Formula  System  Method  Remark  Result
thermal ALD of TaSi2 on Si-terminated TaSi2(10-12) from TaCp(CO)4, then SiHCl3, then H2  doses: 10 Pa for 2 s then 100 Pa for 10 s then 100 Pa for 10 s, with 5 s purges  a mean-field microkinetic model on rev-vdW-DF2 (worse than guessing on published processes)  this model missed its lab check; the model has no sink for the precursor's carbon, so any that stays limits growth; saturation is unsure, as dense layers rebuild the surface; no growth of TaSi2, with solid TaC favoured; that may be false, as this functional puts deposition too far uphill  net Si growth per cycle at 300 °C -0.084 atoms/nm²; net Ta growth per cycle at 300 °C -0.041 atoms/nm²
fluorine interstitial (F_i) in a-In-Ga-Zn-O with In:Ga:Zn = 1:1:2  fluoride site at q = -1, F–In bond lengths 2.14 and 2.17 Å, Fermi level at the CBM, referenced to ½F2  r2SCAN  a learned potential made the glass; not checked against measurements; one site in one model  energy of formation for charge state -1 -3.45 eV